Computed values

rev-vdW-DF2 run on single W_Si substitutional defect in the first atomic layer of C54-TiSi2(131) with mixed Si/Ti termination, axes a < b < c finished: height of W above the clean surface's top atoms = -0.20 Å, displacement of W from the lattice site = 0.24 Å, distance from W to the nearest Ti = 2.53 Å, distance from W to the nearest Si = 2.62 Å, Bader charge of W = -0.37 e, largest displacement of a host atom = 0.16 Å